Computed values

| Compound | Symmetry | Theory | Remark | Volume [Å³ per atom] |
|---|---|---|---|---|
| CaRuO₄ | I4₁/a | DFT (PBEsol) | not the ground state | 12.7 |